Compound, Space group, Theory, Elastic constant C44 [GPa], Poisson's ratio (Hill average), Longitudinal speed of sound in a polycrystal [km/s], Transverse speed of sound in a polycrystal [km/s], Elastic Debye temperature [K]
TaW₂SiMo₂, I4/mmm, PET-OMat-S (machine-learned potential), 87.35, 0.365, 4.940, 2.280, 304.9